{"compound": "H_O (one H on an O site) in amorphous In-Ga-Zn oxide with In:Ga:Zn = 2:3:1", "system": "charge -1, with H bonded to Ga at 1.59 Å, In at 1.86 Å, and 2.64 Å from the nearest O", "method": "r²SCAN", "remark": "a learned potential made the glass; this method's wavenumbers just missed their lab check", "highest harmonic wavenumber of H [cm^-1]": 2078, "Bader charge on H [e]": -0.47}